* hydroxylated monoclinic HfO<sub>2</sub>(-111) surface (2.3 terminal OH/nm², 2.3 bridging OH/nm²), C atom (in C8H10O2Ru; bonded to 2 H, C and Ru; one of 2 alike) of the adsorbed product of the step Ru(dmbd)(CO)3 → Ru(dmbd)(CO)2* + CO (dmbd = 2,3-dimethylbutadiene), adsorption density 0.76 nm⁻²: r²SCAN ΔSCF on r²SCAN+rVV10 geometries (remark: not checked against measurements; the product may have lower forms) core-level C 1s binding-energy shift (relative to C bonded to 2 H, C and Ru in gaseous Ru(dmbd)(CO)3) -1.20 eV, initial-state part of the C 1s shift (relative to C bonded to 2 H, C and Ru in gaseous Ru(dmbd)(CO)3) -0.16 eV, final-state (screening) part of the C 1s shift (relative to C bonded to 2 H, C and Ru in gaseous Ru(dmbd)(CO)3) -1.04 eV